r2SCAN+rVV10 run on NbV4In (No. 216), neutral point defect Vac_In, pure-element reservoirs, 24-atom supercell (remark: doubtful: it includes the strain energy of another functional's geometry) finished: formation energy E_f = 4.76 eV
PET-MAD-S 1.6 (machine-learned potential) run on Hf3Al2 (No. 136), (100)-oriented surface, thickness t = 11.2 Å finished: surface energy = 2.19 J/m^2
PBEsol run on Sr4MgZn3 (No. 25) finished: N(E) within ~0.4 eV of EF = 0.915 states/eV per atom
HISS run on CuAlSeTe (No. 9), (010)-oriented surface, thickness t = 12.2 Å finished: calculated Eg^dir = 2.796 eV